the reaction CHCHCHCC* → CCHCHCC* + H* on Ir(100) was studied in harmonic transition-state theory on optB88-vdW//rev-vdW-DF2 (remark: the same calculation in rev-vdW-DF2 missed its lab check on barriers), where its base-10 logarithm of the forward reaction rate constant in s⁻¹ at 200 °C equals 3.4, its base-10 logarithm of the forward reaction rate constant in s⁻¹ at 300 °C equals 5.3, its base-10 logarithm of the forward reaction rate constant in s⁻¹ at 400 °C equals 6.7 and its common logarithm of the rate constant of the back reaction in s⁻¹ per site, at 300 °C and unit coverages equals 6.3.
Within harmonic transition-state theory on r2SCAN+rVV10//rev-vdW-DF2, the reaction Sc(N(CH3)2)3* + H* → Sc(N(CH3)2)2* + HN(CH3)2* on Al/Sc-terminated Al3Sc(111) precovered with 10.3 H per nm² (cell cross-section 2.03 nm^2) (remark: the same calculation in rev-vdW-DF2 missed its lab check on clean surfaces' barriers; the surface itself rearranges; the barrier may be too low, as DFT didn't follow the whole path; DFT didn't follow the whole path; may be too fast, as any rise to the separated fragments isn't counted) is found to have a log10 of the forward rate constant in site⁻¹ s⁻¹ at 200 °C and unit coverages of 3.4, a log10 of the forward rate constant in site⁻¹ s⁻¹ at 300 °C and unit coverages of 5.1 and a log10 of the forward rate constant in site⁻¹ s⁻¹ at 400 °C and unit coverages of 6.3.
the reaction (CH3)2NNH2* → CH3N(CH3)NH* + H* on Pt(111) was studied in harmonic transition-state theory on r2SCAN+rVV10//rev-vdW-DF2 (remark: the same calculation in rev-vdW-DF2 missed its lab check on barriers), where its base-10 logarithm of the forward reaction rate constant in s⁻¹ at 200 °C equals 4.7, its base-10 logarithm of the forward reaction rate constant in s⁻¹ at 300 °C equals 6.0, its base-10 logarithm of the forward reaction rate constant in s⁻¹ at 400 °C equals 6.9, its common logarithm of the rate constant of the back reaction in s⁻¹ per site, at 300 °C and unit coverages equals 3.4 and its log10 of the reaction probability per incident gas molecule at 300 °C equals 0.0.
the dissociation of adsorbed Cp into cyclo[CCHCHCHCH]* and H* on the Al/Ru-terminated RuAl(110) surface was studied in harmonic transition-state theory on optB88-vdW//rev-vdW-DF2 (remark: the same calculation in rev-vdW-DF2 missed its lab check on barriers), where its base-10 logarithm of the forward reaction rate constant in s⁻¹ at 200 °C equals 7.5, its base-10 logarithm of the forward reaction rate constant in s⁻¹ at 300 °C equals 8.5, its base-10 logarithm of the forward reaction rate constant in s⁻¹ at 400 °C equals 9.2 and its common logarithm of the rate constant of the back reaction in s⁻¹ per site, at 300 °C and unit coverages equals 8.4.
the reaction Al(CH3CH(CH2)CH3)(Me-amd)* → Al(Me-amd)* + CH3CH(CH2)CH3* on Al-terminated NiAl(100) (Me-amd: N,N'-dimethylacetamidinate) was studied in harmonic transition-state theory on r2SCAN+rVV10//rev-vdW-DF2 (remark: the same calculation in rev-vdW-DF2 missed its lab check on barriers), where its base-10 logarithm of the forward reaction rate constant in s⁻¹ at 200 °C equals -5.4, its base-10 logarithm of the forward reaction rate constant in s⁻¹ at 300 °C equals -2.1, its base-10 logarithm of the forward reaction rate constant in s⁻¹ at 400 °C equals 0.2 and its common logarithm of the rate constant of the back reaction in s⁻¹ per site, at 300 °C and unit coverages equals -2.6.
Within harmonic transition-state theory on optB88-vdW//rev-vdW-DF2, the reaction SiHCl3* → SiHCl2* + Cl* on Si/Ti-terminated Ti5Si3(0001) (remark: the same calculation in rev-vdW-DF2 missed its lab check on barriers; the program warned about an electronic state; the saddle has no imaginary mode on a rigid slab; the barrier may be too low, as DFT didn't follow the whole path; it probably has a faster way to split) is found to have a base-10 logarithm of the forward reaction rate constant in s⁻¹ at 200 °C of 12.6, a base-10 logarithm of the forward reaction rate constant in s⁻¹ at 300 °C of 12.7, a base-10 logarithm of the forward reaction rate constant in s⁻¹ at 400 °C of 12.8 and a common logarithm of the rate constant of the back reaction in s⁻¹ per site, at 300 °C and unit coverages of -3.4.
MoO2Br* → MoO2* + Br* on the Mo/Si-terminated (110) surface of tetragonal MoSi2 was studied in harmonic transition-state theory on r2SCAN+rVV10//rev-vdW-DF2 (remark: the same calculation in rev-vdW-DF2 missed its lab check on barriers; no saddle, and the path may rise further), where its base-10 logarithm of the forward reaction rate constant in s⁻¹ at 200 °C equals 10.3, its base-10 logarithm of the forward reaction rate constant in s⁻¹ at 300 °C equals 10.6, its base-10 logarithm of the forward reaction rate constant in s⁻¹ at 400 °C equals 10.8 and its common logarithm of the rate constant of the back reaction in s⁻¹ per site, at 300 °C and unit coverages equals 10.9.
CH3CHCH2N(CH3)CH3* dissociation to CH3CHCH2* + N(CH3)2* on Ni2Al3(10-11)-Al was studied in harmonic transition-state theory on optB88-vdW//rev-vdW-DF2 (remark: the same calculation in rev-vdW-DF2 missed its lab check on barriers), where its base-10 logarithm of the forward reaction rate constant in s⁻¹ at 200 °C equals 3.8, its base-10 logarithm of the forward reaction rate constant in s⁻¹ at 300 °C equals 5.8, its base-10 logarithm of the forward reaction rate constant in s⁻¹ at 400 °C equals 7.2 and its common logarithm of the rate constant of the back reaction in s⁻¹ per site, at 300 °C and unit coverages equals -4.4.
Within harmonic transition-state theory on rev-vdW-DF2, the elementary step CH3CH2I* ⟶ CH2CH2I* + H* on a Ru(0001) surface precovered with trimethylenemethane, C(CH2)3, at 2.9 nm⁻² (1.02 nm² cell, tmm: trimethylenemethane) (remark: this method missed its lab check on clean surfaces' barriers; further bonds break past the saddle) is found to have a base-10 logarithm of the forward reaction rate constant in s⁻¹ at 200 °C of 4.2, a base-10 logarithm of the forward reaction rate constant in s⁻¹ at 300 °C of 5.5, a base-10 logarithm of the forward reaction rate constant in s⁻¹ at 400 °C of 6.5 and a log10 of the reactive uptake coefficient at 300 °C, excluding site blocking by the layer of -8.0.
Within harmonic transition-state theory on optB88-vdW//rev-vdW-DF2, the reaction Si2H6* + Br* → SiH3SiH2* + HBr* on Si-terminated NbSi2(10-12) precovered with 6.5 Br per nm² (cell cross-section 1.53 nm^2) (remark: the same calculation in rev-vdW-DF2 missed its lab check on clean surfaces' barriers; the surface itself rearranges; an adsorbed state may be short-lived; the barrier may be too high, as the path starts above the reactants' lowest state; the layer rearranges into a higher form than its reference, and a lower one may exist) is found to have a log10 of the forward rate constant in site⁻¹ s⁻¹ at 200 °C and unit coverages of -11.3, a log10 of the forward rate constant in site⁻¹ s⁻¹ at 300 °C and unit coverages of -7.3 and a log10 of the forward rate constant in site⁻¹ s⁻¹ at 400 °C and unit coverages of -4.5.
Within harmonic transition-state theory on RPBE//rev-vdW-DF2, CH3CH(CH3)OH* dissociation to CH3CH(CH3)O* + H* on N(CH3)2/Mo(110) with 4.5 N(CH3)2 species/nm² (cell cross-section 1.12 nm^2) (remark: the layer rearranges into a higher form than its reference, and a lower one may exist; may be too fast, as any rise to the separated fragments isn't counted; the reactant is unbound in this method, so this means little) is found to have a base-10 logarithm of the forward reaction rate constant in s⁻¹ at 200 °C of -5.1, a base-10 logarithm of the forward reaction rate constant in s⁻¹ at 300 °C of -2.3 and a base-10 logarithm of the forward reaction rate constant in s⁻¹ at 400 °C of -0.4.
the reaction SiHF2* → SiHF* + F* on Rh(100) was studied in harmonic transition-state theory on rev-vdW-DF2 (remark: this method missed its lab check on barriers; only an estimate, as no saddle converged; a reactant or product has no intact minimum; further bonds break past the saddle), where its base-10 logarithm of the forward reaction rate constant in s⁻¹ at 200 °C equals 11.8, its base-10 logarithm of the forward reaction rate constant in s⁻¹ at 300 °C equals 11.8 and its base-10 logarithm of the forward reaction rate constant in s⁻¹ at 400 °C equals 11.9.
Within harmonic transition-state theory on r2SCAN+rVV10//rev-vdW-DF2, the elementary step SiHCl3* → SiCl3* + H* on CoSi(100) (Co/Si termination, CH2CHCH2 precoverage 3.4 nm⁻²) (cell cross-section 1.17 nm^2) (remark: the same calculation in rev-vdW-DF2 missed its lab check on clean surfaces' barriers; the layer rearranges into a higher form than its reference, and a lower one may exist; the slab's lower magnetic state isn't used; may be too fast, as any rise to the separated fragments isn't counted) is found to have a base-10 logarithm of the forward reaction rate constant in s⁻¹ at 200 °C of 11.8, a base-10 logarithm of the forward reaction rate constant in s⁻¹ at 300 °C of 12.1, a base-10 logarithm of the forward reaction rate constant in s⁻¹ at 400 °C of 12.3 and a log10 of the reactive uptake coefficient at 300 °C, excluding site blocking by the layer of 0.0.
the reaction NiCp(NO)* → Ni(cyclo[CCHCHCHCH])(NO)* + H* on Si-terminated NiSi2(111) precovered with 7.8 Cl per nm² (cell cross-section 1.15 nm^2) was studied in harmonic transition-state theory on rev-vdW-DF2 (remark: this method missed its lab check on clean surfaces' barriers; an adsorbed state may be short-lived; the surface itself rearranges; the layer rearranges into a higher form than its reference, and a lower one may exist; may be too fast, as any rise to the separated fragments isn't counted), where its base-10 logarithm of the forward reaction rate constant in s⁻¹ at 200 °C equals -11.0, its base-10 logarithm of the forward reaction rate constant in s⁻¹ at 300 °C equals -7.0 and its base-10 logarithm of the forward reaction rate constant in s⁻¹ at 400 °C equals -4.2.
the reaction W((CH3)3CN)2(N(CH3)2)2* → W(CH3C(CH2)(CH3)N)((CH3)3CN)(N(CH3)2)2* + H* on Si-terminated tetragonal WSi2(112) was studied in harmonic transition-state theory on rev-vdW-DF2 (remark: this method missed its lab check on barriers), where its base-10 logarithm of the forward reaction rate constant in s⁻¹ at 200 °C equals -3.8, its base-10 logarithm of the forward reaction rate constant in s⁻¹ at 300 °C equals -0.9, its base-10 logarithm of the forward reaction rate constant in s⁻¹ at 400 °C equals 1.2, its common logarithm of the rate constant of the back reaction in s⁻¹ per site, at 300 °C and unit coverages equals -5.8 and its log10 of the reaction probability per incident gas molecule at 300 °C equals 0.0.
Within harmonic transition-state theory on RPBE//rev-vdW-DF2, the reaction Al(CH3CH(CH2)CH3)Cl* → AlCl* + CH3CH(CH2)CH3* on Al-terminated D023-ZrAl3(110) is found to have a base-10 logarithm of the forward reaction rate constant in s⁻¹ at 200 °C of 5.7, a base-10 logarithm of the forward reaction rate constant in s⁻¹ at 300 °C of 6.9, a base-10 logarithm of the forward reaction rate constant in s⁻¹ at 400 °C of 7.7 and a common logarithm of the rate constant of the back reaction in s⁻¹ per site, at 300 °C and unit coverages of 9.0.
Within harmonic transition-state theory on optB88-vdW//rev-vdW-DF2, SiH2F* ⟶ SiHF* + H* on the Si-terminated ZrSi2(021) surface (c < a < b) (remark: the same calculation in rev-vdW-DF2 missed its lab check on barriers) is found to have a base-10 logarithm of the forward reaction rate constant in s⁻¹ at 200 °C of 7.0, a base-10 logarithm of the forward reaction rate constant in s⁻¹ at 300 °C of 8.0, a base-10 logarithm of the forward reaction rate constant in s⁻¹ at 400 °C of 8.7 and a common logarithm of the rate constant of the back reaction in s⁻¹ per site, at 300 °C and unit coverages of 5.9.
the reaction AlCpI2* → AlI2* + (Cp)* on Al/Rh-terminated RhAl(110) was studied in harmonic transition-state theory on RPBE//rev-vdW-DF2 (remark: an adsorbate's ring lies on the surface, and has nearly left its metal; the barrier may be far too high, as the path may not begin at the reactant's lowest pose; only an estimate, as no saddle converged), where its base-10 logarithm of the forward reaction rate constant in s⁻¹ at 200 °C equals 9.6, its base-10 logarithm of the forward reaction rate constant in s⁻¹ at 300 °C equals 10.1 and its base-10 logarithm of the forward reaction rate constant in s⁻¹ at 400 °C equals 10.5.
Within harmonic transition-state theory on r2SCAN+rVV10//rev-vdW-DF2, the reaction CCC* → C2* + C* on Al/Cu-terminated θ-CuAl2(101) (remark: the same calculation in rev-vdW-DF2 missed its lab check on barriers; the surface itself rearranges) is found to have a base-10 logarithm of the forward reaction rate constant in s⁻¹ at 200 °C of -3.1, a base-10 logarithm of the forward reaction rate constant in s⁻¹ at 300 °C of -0.2, a base-10 logarithm of the forward reaction rate constant in s⁻¹ at 400 °C of 1.7 and a common logarithm of the rate constant of the back reaction in s⁻¹ per site, at 300 °C and unit coverages of 3.6.
Within harmonic transition-state theory on optB88-vdW//rev-vdW-DF2, Hf(NH2)Br2* dissociation to Hf(NH)Br2* + H* on the HfN(100) surface exposing both Hf and N (remark: the same calculation in rev-vdW-DF2 missed its lab check on barriers; the barrier may be too low, as DFT didn't follow the whole path) is found to have a base-10 logarithm of the forward reaction rate constant in s⁻¹ at 200 °C of 7.4, a base-10 logarithm of the forward reaction rate constant in s⁻¹ at 300 °C of 8.4, a base-10 logarithm of the forward reaction rate constant in s⁻¹ at 400 °C of 9.0 and a common logarithm of the rate constant of the back reaction in s⁻¹ per site, at 300 °C and unit coverages of 2.5.
the reaction Ni(CH3N(CH2)CH2CH(CH3)O)(dmap)* → Ni(dmap)* + CH3N(CH2)CH2CH(CH3)O* on Ni(111) (dmap: 1-dimethylamino-2-propoxide) was studied in harmonic transition-state theory on optB88-vdW//rev-vdW-DF2 (remark: the same calculation in rev-vdW-DF2 missed its lab check on barriers; the barrier may be too low, as DFT didn't follow the whole path), where its base-10 logarithm of the forward reaction rate constant in s⁻¹ at 200 °C equals 5.1, its base-10 logarithm of the forward reaction rate constant in s⁻¹ at 300 °C equals 6.5, its base-10 logarithm of the forward reaction rate constant in s⁻¹ at 400 °C equals 7.4 and its common logarithm of the rate constant of the back reaction in s⁻¹ per site, at 300 °C and unit coverages equals 6.0.
Within harmonic transition-state theory on r2SCAN+rVV10//rev-vdW-DF2, the reaction SiClI* → SiI* + Cl* on Si-terminated HfSi(210) (axes b < c < a) (remark: the same calculation in rev-vdW-DF2 missed its lab check on barriers) is found to have a base-10 logarithm of the forward reaction rate constant in s⁻¹ at 200 °C of 11.0, a base-10 logarithm of the forward reaction rate constant in s⁻¹ at 300 °C of 11.3, a base-10 logarithm of the forward reaction rate constant in s⁻¹ at 400 °C of 11.5 and a common logarithm of the rate constant of the back reaction in s⁻¹ per site, at 300 °C and unit coverages of 8.8.
Within harmonic transition-state theory on rev-vdW-DF2, the dissociation of adsorbed SiBr2I into adsorbed SiBr2 and I on Si/Ti-terminated C54 TiSi2(131) (a < b < c setting) (remark: this method missed its lab check on barriers; a reactant or product has no intact minimum) is found to have a base-10 logarithm of the forward reaction rate constant in s⁻¹ at 200 °C of 12.1, a base-10 logarithm of the forward reaction rate constant in s⁻¹ at 300 °C of 12.2 and a base-10 logarithm of the forward reaction rate constant in s⁻¹ at 400 °C of 12.2.
the reaction AlCpI2* → AlCpI* + I* on Al/Co-terminated CoAl(110) was studied in harmonic transition-state theory on r2SCAN+rVV10//rev-vdW-DF2 (remark: the same calculation in rev-vdW-DF2 missed its lab check on barriers; a bond is so stretched that an adsorbate may be little more than its pieces; an adsorbate's ring lies on the surface, and has nearly left its metal; close to its periodic image, so may depend on the cell's size; the slab's lower magnetic state isn't used), where its base-10 logarithm of the forward reaction rate constant in s⁻¹ at 200 °C equals 6.6, its base-10 logarithm of the forward reaction rate constant in s⁻¹ at 300 °C equals 7.6 and its base-10 logarithm of the forward reaction rate constant in s⁻¹ at 400 °C equals 8.3.